GFN1-xTB (tight binding) predicts that WMoS4 in R3m (+1.2% (0001) biaxial strain) has a m_h* (harmonic average over directions) of 0.620 mₑ, an energy relative to the unstrained structure of 3.180 meV/atom and a ⟨σ_∥⟩ (tension positive) of 2.450 GPa. PBE gives HfZrTiO6 in Imm2 (remark: doubtful) a m_h* (harmonic average over directions) of 0.706 mₑ.